- Na₃LaBi₂ in I4̄2d: HSE computed smallest direct band-gap energy Eg,dir 1.86 eV
- CsF2 in Pa-3: r²SCAN E_form -2.0 eV atom⁻¹
- BaSr(CO₃)₂ in Pmn2₁: r²SCAN mean atomic volume 14 Å³ per atom
- ZrNbO₃N in P2₁: r2SCANh E_form -2.8 eV atom⁻¹
- Mn2Au3 in I4/mmm: r²SCAN calculated density 13.97 g/cm^3, energy above the convex hull of competing phases -8 meV per atom, energy of cohesion 3.67 eV atom⁻¹, electronic density of states at the Fermi level N(EF) 0.27 per eV per atom
- Lu₂CI in P6₃/mmc: r²SCAN E_form -0.9 eV atom⁻¹
- Cs₄Ag₂F₁₃ in C2/m: r2SCAN+rVV10 calculated density 4.67 g/cm^3, energy above the convex hull of competing phases 16 meV per atom, energy of cohesion 3.05 eV atom⁻¹
- Li₂NiBr₄ in Cmmm: r²SCAN computed bandgap 2.1 eV
- LuPt₂Al in P6₃/mmc: r²SCAN E_form -1.3 eV atom⁻¹
- V₂CP MAX phase, no spin: r²SCAN E_form -0.8 eV atom⁻¹
- TlPoF₅ in P1: r²SCAN calculated density 6.80 g/cm^3, energy of cohesion 3.47 eV atom⁻¹
- ThOs in Cmcm: GGA-PBE magnetic moment 0.0 μB per atom